We ran HSE06 hybrid DFT on a (11-20)-cut slab of ordered Cs₀.₈K₀.₂H (about 9 Å thick, orientation given in the ordered crystal's axes, with lithium in place of the outermost cesium) and found that its ionization potential (IP) is 4.6 eV.
When the (11-20) rhombohedral Al1 Co1 Cu6 surface (space group #166) (10.1 Å thick) is calculated with HSE06 hybrid DFT, the calculated bandgap is 0.0 eV.
We ran DFT (PBEsol) on the (010) surface of PtPd4Bi (space group C2/m) (8.5 Å film) and found that its surface energy per unit area is 1.7 J m-2.
We ran DFT (PBEsol) on the (110) orthorhombic Rh3 V2 surface (space group #71) (8.6 Å thick) and found that its work function φ is 4.8 eV.
When a Be_Si center (next to 4 Hf and 4 Si) in monoclinic Hf1 Si2 (space group #15) (substitution level 1/20) is calculated with DFT (PBEsol), the near-Fermi-level density of states (DOS, window half-width ≈ 0.4 eV) is 0.207 states/eV per atom.
We ran DFT (PBEsol) on a P_S center (next to 3 Bi) in monoclinic Bi1 S3 Sc1 (space group #11) (substitution level 1/24) and found that its ΔE_sub is 2.1 eV.
When monoclinic Al1 Bi1 Ca2 O6 (space group #14) is calculated with HSEsol, the calculated bandgap is 3.3 eV.
When a neutral Al-on-Sb antisite in InAlAsSb (space group Pmmn) (32-atom cell) is calculated with HSE12s, the near-Fermi-level density of states (DOS, window half-width ≈ 0.4 eV) is 0.330 states/eV per atom.
We ran MACE-MPA-0 (machine-learned potential) on cubic Cu4 Ni1 Pd7 Sn4 (space group #215) and found that its heat of formation is -0.4 eV per atom.
We ran r2SCAN meta-GGA on monoclinic Ag1 Ga1 Hg2 S3 Se1 (space group #8) and found that its bulk modulus is 58 GPa.
We ran DFT (PBEsol) on the (001) MnP-type PtSi surface (5.9 Å thick) and found that its near-Fermi-level density of states (DOS, window half-width ≈ 0.2 eV) is 0.547 states/eV per atom.
We ran DFT (PBEsol) on a Sn_Ti center (next to 2 C and 4 N) in orthorhombic C1 Hf1 N1 Ti1 (space group #25) (substitution level 1/8) and found that its ΔE_sub is 5.7 eV.
When monoclinic Bi2 Fe1 Hf1 O6 (space group #14) is calculated with r2SCAN+rVV10, the net magnetic moment μ is 0.4 μ_B/atom.
We ran WC on Lu substituting for Y (site 2 of 2) in Y3Sc2Al2N7 (space group R-3m) (1 in 9) and found that its calculated energy separation between the highest filled and lowest empty states is 0.116 eV.
We ran HISS on a V_Al⁰ center (next to 6 Al and 6 Cr) in hexagonal Al1 C1 Cr1 Ti1 (space group #187) (32-atom supercell) and found that its near-Fermi-level density of states (DOS, window half-width ≈ 0.4 eV) is 0.215 states/eV per atom, its near-EF spin polarization is -11.92 %, its total magnetic moment per cell is 16.87 μB and its maximum spin magnetic moment on a single atom is 2.492 μB.
When a Ta_Al⁰ center (site 2 of 2) in monoclinic ordered AlTa₀.₅Nb₀.₅O₄ (space group #5) (24-atom supercell) is calculated with AM05 (remark: doubtful: the moment doesn't fit the electron count, so bands are partly filled on this k-mesh), the total magnetic moment per cell is 1.698 μB and the maximum spin magnetic moment on a single atom is 0.532 μB.
We ran HSE06 hybrid DFT on the (11-20) trigonal Al6 Au3 Co1 surface (space group #156) (4.2 Å thick) and found that its near-Fermi-level density of states (DOS, window half-width ≈ 0.2 eV) is 0.352 states/eV per atom.
We ran DFT-LDA on Zn6S5Se (space group Pm) and found that its calculated maximum gap around the Fermi energy is 1.578 eV and its calculated energy separation between the highest filled and lowest empty states is 1.578 eV.
We ran rVV10 on LaHCl2 (space group R3m) (remark: doubtful) and found that its direction-averaged hole mass mh (harmonic mean) is 1.801 mₑ.
We ran DFT (PBEsol) on tetragonal Nb8 Ta1 (space group #139) and found that its near-Fermi-level density of states (DOS, window half-width ≈ 0.4 eV) is 1.386 states/eV per atom.
We ran DFT (PBEsol) on a neutral Ti vacancy (site 2 of 2) in Ti2IrO5 (space group C2/m) (48-atom cell, from the pure elements) and found that its defect formation energy is 2.7 eV.
We ran DFT (PBEsol) on tetragonal Cd1 Dy2 Pd2 (space group #127) and found that its lattice parameter a is 7.571 Å, its lattice constant c is 3.749 Å, its density is 10.05 g cm⁻³, its mean nearest-neighbor separation is 2.846 Å and its minimum interatomic distance is 2.796 Å.
We ran BEEF-vdW on hexagonal Pt1 Sc1 Zn1 (space group #189) and found that its volume per atom is 18 Å3/atom.
We ran optB88-vdW on a Zn_Ge center in scheelite-type ZrGeO₄ (substitution level 1/4) and found that its total magnetic moment per cell is 2 μB and its maximum spin magnetic moment on a single atom is 0.281 μB.